Computed values

[DFT-HSE06] Sr2Pd4PAs3 (P-4m2), neutral As vacancy (4-fold site), 40-atom cell, from the pure elements (remark: doubtful: it includes the strain energy of another functional's geometry): formation energy E_f = 0.73 eV
[r²SCAN+SOC] Pt2Ag3 (R-3m) (remark: doubtful: it includes the strain energy of another functional's geometry): E_f = -0.05 eV per atom
[DFT-PBEsol] triclinic ordered PtI₁.₅BrCl₀.₅ (P1, no. 1) (remark: doubtful: the gap is so narrow that the bands may be inverted): electron band mass = 0.46 m₀
[DFT-PBEsol] tetragonal Hf₄TaN₄(101) (I4/m, no. 87), 11.4-Å-thick slab: DOS within ~0.2 eV of EF = 0.502 states/eV per atom
[DFT (LDA)] B19 TiPd (Pmma): DOS within ~0.4 eV of EF = 1.206 states/eV per atom
[DFT (LDA)] monoclinic ScZrCoGe₂ (C2/m, no. 12), Ti_{Sc} defect, doped with 25% titanium: DOS within ~0.4 eV of EF = 0.654 states/eV per atom
[PET-OMat-S (machine-learned potential)] monoclinic K₆Na₆BiSb₃ (Cm, no. 8): average volume per atom = 37.1 Å3/atom
[vdW-DF3-opt1] orthorhombic La₂Cu₂O₅ (Pbam, no. 55): DOS within ~0.4 eV of EF = 0.243 states/eV per atom
[DFT-PBEsol] Ca3Pd2Ga3Ge (P-62m): bulk modulus = 65 GPa
[LDA (VWN)] hexagonal PrCd₂(10-10) (P6/mmm, no. 191), 8.8-Å-thick slab: theoretical bandgap energy = 0.00 eV
[DFT-r2SCAN] tetragonal Ga₄NAs₂Sb (I-42m, no. 121): length of lattice vector a = 5.524 Å, c-axis length = 10.70 Å
[HSE06+D3] monoclinic TeO₃ (C2/m, no. 12), sheet, 1-layer-thick film: electron band mass = 0.46 m₀